Calculated properties

- B₈FeMg₃ (Cmmm), Cu-for-Mg substitution (Cu_Mg) (site 2 of 2), 1 in 6: PBE density of states within about 0.4 eV of the Fermi level 0.337 states/eV per atom, spin polarisation near the Fermi level -8.97 %, net spin moment of the cell 3.034 μB, largest spin moment on one atom 1.634 μB
- Ni₃Pt (Cmmm): r²SCAN density of states within about 0.4 eV of the Fermi level 0.942 states/eV per atom, spin polarisation near the Fermi level -61.03 %, largest spin moment on one atom 0.869 μB
- ordered Sn₀.₂Ge₀.₂Si₀.₆ (R3m): revPBE density of states within about 0.4 eV of the Fermi level 0.054 states/eV per atom
- hexagonal B₂Re (P6₃/mmc), neutral antisite B on the Re sublattice (B_Re), 54-atom cell: PBEsol density of states within about 0.4 eV of the Fermi level 0.214 states/eV per atom
- B2 AuZn: vdW-DF-C09 density of states within about 0.4 eV of the Fermi level 0.232 states/eV per atom
- Al₂TaTi (C2/m), neutral Ti-site vacancy (V_Ti) (next to 8 Al, 2 Ta and 2 Ti), 36-atom cell: PBE density of states within about 0.4 eV of the Fermi level 0.642 states/eV per atom
- PdCd3 (Pm-3m), Co substituting for Pd, 1 in 8: PBE density of states within about 0.4 eV of the Fermi level 0.399 states/eV per atom
- MoRu (P6̄m2): PBE density of states within about 0.4 eV of the Fermi level 0.971 states/eV per atom
- C15 Ir₂Sr, Ru-for-Ir substitution (Ru_Ir), 25% Ru: PBE (remark: doubtful: the average over energy may be far from the value at the Fermi level itself, and can even change the other way) density of states within about 0.4 eV of the Fermi level 1.002 states/eV per atom
- Sc (Fm3̄m): vdW-DF density of states within about 0.4 eV of the Fermi level 1.914 states/eV per atom
- Al₂Mg (P3̄m1), neutral Al-site vacancy (V_Al), 27-atom cell: LDA density of states within about 0.4 eV of the Fermi level 0.384 states/eV per atom
- tetragonal Si₂W (I4/mmm), Ga-for-Si substitution (Ga_Si), 1 in 18: revPBE (remark: doubtful) density of states within about 0.4 eV of the Fermi level 0.173 states/eV per atom
- L10 AuCu (P4/mmm): PBE density of states within about 0.4 eV of the Fermi level 0.301 states/eV per atom
- HfTiGe2Si2 (F222), Sn substituting for Si, 12.5% Sn: r²SCAN density of states within about 0.4 eV of the Fermi level 0.334 states/eV per atom
- C₅Si₄Ta (P3m1): GFN1-xTB (tight binding) density of states within about 0.4 eV of the Fermi level 0.231 states/eV per atom
- PtNiSi2 (Pmc21): PBEsol density of states within about 0.4 eV of the Fermi level 0.250 states/eV per atom
- AuTa₂Zr (Ama2): PBEsol density of states within about 0.4 eV of the Fermi level 0.792 states/eV per atom, energy of mixing from Zr3Au and Ta3Au in the Pm-3n structure 5.867 meV/atom
- C₂MoSi (R3m): PBEsol density of states within about 0.4 eV of the Fermi level 0.475 states/eV per atom
- Co₂NiS₄ (I4₁/amd): revPBE density of states within about 0.4 eV of the Fermi level 0.527 states/eV per atom
- AsGa₂InSb₂ (P3m1), Te-for-Sb substitution (Te_Sb) (next to 1 Ga and 3 In), 1 in 8: r²SCAN density of states within about 0.4 eV of the Fermi level 0.119 states/eV per atom
- Co₅Ir₅Ru₂ (P3m1), Pt-for-Ru substitution (Pt_Ru) (next to 6 Co and 6 Ru), 25% Pt: r²SCAN density of states within about 0.4 eV of the Fermi level 0.931 states/eV per atom, spin polarisation near the Fermi level -9.44 %, net spin moment of the cell 21.34 μB, largest spin moment on one atom 2.151 μB
- CGe₄Si₅ (I4̄m2): PBEsol density of states within about 0.4 eV of the Fermi level 0.115 states/eV per atom
- STeTi, neutral Ti-site vacancy (V_Ti) in a sheet, under +3% of biaxial strain in its plane, 36-atom cell: r2SCAN+D3(BJ)-ATM (remark: doubtful) density of states within about 0.4 eV of the Fermi level 0.231 states/eV per atom
- MoTaW (I4mm), neutral W-site vacancy (V_W), 27-atom cell: PBEsol density of states within about 0.4 eV of the Fermi level 0.616 states/eV per atom